conversion of surface-bound MoO2I2 and BH2 into surface-bound MoO2I and BH2I on Mo(321) | rev-vdW-DF2 (remark: this method missed its lab check; only an estimate, as no saddle converged) | activation barrier from the separately adsorbed reactants: 1.54 eV
the reaction C6H6* + O* → cyclo[CCHCHCHCHCH]* + OH* on Ir(211) | RPBE//rev-vdW-DF2 | activation barrier from the separately adsorbed reactants: 2.15 eV
C2H5* + O* → CH3CH* + OH* step on the (10-11) surface of Ru | r2SCAN+rVV10//rev-vdW-DF2 (remark: the same calculation in rev-vdW-DF2 missed its lab check) | activation barrier from the separately adsorbed reactants: 1.30 eV
CH2CHCHCHO* + O* → CH2CHCHCO* + OH* step on the (111) surface of Rh | rev-vdW-DF2 (remark: this method missed its lab check) | activation barrier from the separately adsorbed reactants: 1.31 eV